Within HSE06+D3(BJ), a sheet of Ta2NiS4 (P-3m1) (2 layers) is found to have a mean density of states in a window of roughly ±0.2 eV centred on EF of 0.184 states/eV per atom, a DOS spin polarization near EF of -28.60 % and a largest local spin magnetic moment μ_spin of 1.257 Bohr magnetons. IrAlO4 (I4_1md) was studied in MACE-MPA-0 (machine-learned potential), where its bulk modulus B0 equals 185 GPa. Within DFT (LDA), I substituting for Te (site 3 of 4) in Hg2Zn3SeTe4 (Cm) (1 in 12) is found to have a computed energy gap between occupied and unoccupied states of 0.000 eV. Ti substituting for Bi in CsLi2BiBr6 (R-3) (1 in 4) was studied in hybrid DFT (HSE06), where its computed energy gap between occupied and unoccupied states equals 2.791 eV, its total spin magnetic moment of the cell equals 1 Bohr magnetons and its largest local spin magnetic moment μ_spin equals 0.909 Bohr magnetons. A neutral silicon vacancy (site 1 of 5) in GeSi5 (Cc) (72-atom simulation cell) was studied in DFT (r2SCAN) (remark: doubtful: the moment doesn't fit the electron count, so bands are partly filled on this k-mesh), where its total spin magnetic moment of the cell equals 1 Bohr magnetons and its largest local spin magnetic moment μ_spin equals 0.174 Bohr magnetons. Within mBEEF, a neutral zinc vacancy in MgCd2ZnSe4 (P-42m) (32-atom simulation cell) (remark: doubtful: the moment doesn't fit the electron count, so bands are partly filled on this k-mesh) is found to have a computed largest Eg near the Fermi energy of 1.847 eV and a computed energy gap between occupied and unoccupied states of 0.000 eV. A neutral silver vacancy (site 2 of 3) in Ag5F6 (C2/m) (33-atom simulation cell) was studied in hybrid DFT (HSE06), where its mean density of states in a window of roughly ±0.4 eV centred on EF equals 0.283 states/eV per atom. A neutral bismuth vacancy in Au3InSbBi (P2_1/m) (24-atom simulation cell) was studied in DFT (r2SCAN), where its mean density of states in a window of roughly ±0.4 eV centred on EF equals 0.389 states/eV per atom. As measured, K2NaCuF6 (Fm-3m) has a = 8.203 Å (cubic elpasolite). K2NaCuF6 (Fm-3m) was studied in DFT (PBEsol), where its lattice parameter a equals 8.230 Å. Ni2HfGe2 (P4/nmm) was studied in hybrid DFT (HSE06) (remark: doubtful: it includes the strain energy of another functional's geometry), where its formation enthalpy equals -0.53 eV per atom. Within r2SCAN+rVV10, Fe substituting for Rh in RhPt3 (I4/mmm) (1 in 8) is found to have a substitution energy E_sub of -1.28 eV. Within DFT (r2SCAN), iodine replacing tellurium (3-fold site) in Cs2BaCd2Te4 (P-1) (1 out of 12) (remark: doubtful) is found to have a substitution energy E_sub of 0.64 eV. A neutral gallium vacancy in Y2Co2Ga (P4/mbm) (30-atom cell, chemical potentials of the pure elements) was studied in BEEF-vdW (remark: doubtful: it includes the strain energy of another functional's geometry), where its E_f equals 2.24 eV. AuAsTe (Cm) was studied in hybrid DFT (HSE06), where its computed band gap equals 0.00 eV. BaRh2In5(010) surface (Immm) (d_slab = 11.7 Å) was studied in PET-OMAD-S (machine-learned potential), where its specific surface energy equals 0.90 J/m^2. Within DFT (PBEsol), YCuPb(10-10) surface (P6_3mc) (d_slab = 11.8 Å) is found to have a mean density of states in a window of roughly ±0.2 eV centred on EF of 0.503 states/eV per atom.